DFT results

Compound; Space group; Method; Result
orthorhombic FeNiCuGe2; Pmma, No. 51; r2SCAN meta-GGA; "elastic constant (C44) 74.1 GPa; elastic constant (C55) 50.0 GPa; elastic constant (C66) 84.8 GPa"
monoclinic CrVO4 (chromium vanadate); P2_1, No. 4; r²SCAN+U; elastic constant (C46) 4.0 GPa
orthorhombic CuSnAsS4; Imma, No. 74; r2SCAN meta-GGA; "elastic constant (C11) 124 GPa; elastic constant (C12) 47.3 GPa; elastic constant (C13) 56.9 GPa; elastic constant (C22) 141 GPa; elastic constant (C23) 62.6 GPa; elastic constant (C33) 110 GPa"
triclinic BaZnSi3O8; P-1, No. 2; r2SCAN meta-GGA; "elastic constant (C24) -9.1 GPa; elastic constant (C25) 3.9 GPa; elastic constant (C26) -7.6 GPa; elastic constant (C34) -8.8 GPa; elastic constant (C35) -0.9 GPa; elastic constant (C36) -3.2 GPa"
rhombohedral Zr3TiAl8; R3m, No. 160; r2SCAN meta-GGA; "elastic constant (C11) 258 GPa; elastic constant (C12) 51.6 GPa; elastic constant (C13) 54.5 GPa; elastic constant (C33) 256 GPa; elastic constant (C44) 106 GPa; elastic constant (C14) 4.4 GPa"
hexagonal Y2SnN; P6_3/mmc, No. 194; r2SCAN meta-GGA; "elastic constant (C11) 174 GPa; elastic constant (C12) 55.3 GPa; elastic constant (C13) 61.3 GPa; elastic constant (C33) 194 GPa; elastic constant (C44) 63.3 GPa"
hexagonal Zr3Co2Cu3; P-62m, No. 189; r2SCAN meta-GGA; "elastic constant (C11) 191 GPa; elastic constant (C12) 87.6 GPa; elastic constant (C13) 111 GPa; elastic constant (C33) 174 GPa; elastic constant (C44) 63.3 GPa"
tetragonal NiZn4; I4/m, No. 87; r2SCAN meta-GGA; "elastic constant (C11) 176 GPa; elastic constant (C12) 83.8 GPa; elastic constant (C13) 112 GPa; elastic constant (C33) 152 GPa; elastic constant (C44) 79.5 GPa; elastic constant (C66) 63.8 GPa"
orthorhombic WMo2Al; Ama2, No. 40; r2SCAN meta-GGA; "elastic constant (C11) 475 GPa; elastic constant (C12) 133 GPa; elastic constant (C13) 133 GPa; elastic constant (C22) 416 GPa; elastic constant (C23) 187 GPa; elastic constant (C33) 417 GPa"
trigonal BaAgCuF6; P312, No. 149; r2SCAN meta-GGA; "elastic constant (C11) 87.3 GPa; elastic constant (C12) 66.6 GPa; elastic constant (C13) 42.9 GPa; elastic constant (C33) 54.5 GPa; elastic constant (C44) 22.9 GPa; elastic constant (C15) 6.6 GPa"
monoclinic NaMn3Cl8; C2/m, No. 12; r²SCAN+U+rVV10; elastic constant (C46) 1.1 GPa
monoclinic ScZrNiSi2; C2/m, No. 12; r2SCAN meta-GGA; elastic constant (C46) 17.4 GPa
tetragonal Ti4In3Al; P4/mmm, No. 123; r2SCAN meta-GGA; "elastic constant (C11) 202 GPa; elastic constant (C12) 47.6 GPa; elastic constant (C13) 65.6 GPa; elastic constant (C33) 160 GPa; elastic constant (C44) 84.0 GPa; elastic constant (C66) 40.0 GPa"
C6H7N3; P21/c; r²SCAN+rVV10; "elastic constant (C11) 16.2 GPa; elastic constant (C12) 4.5 GPa; elastic constant (C13) 11.7 GPa; elastic constant (C22) 26.5 GPa; elastic constant (C23) 8.4 GPa; elastic constant (C33) 29.1 GPa"
alpha-iodic acid; -; r²SCAN+rVV10; "elastic constant (C44) 22.2 GPa; elastic constant (C55) 26.2 GPa; elastic constant (C66) 19.3 GPa"
tetragonal ScZrRh2; P4/mmm, No. 123; r2SCAN meta-GGA; "elastic constant (C11) 228 GPa; elastic constant (C12) 121 GPa; elastic constant (C13) 137 GPa; elastic constant (C33) 210 GPa; elastic constant (C44) 51.0 GPa; elastic constant (C66) 1.9 GPa"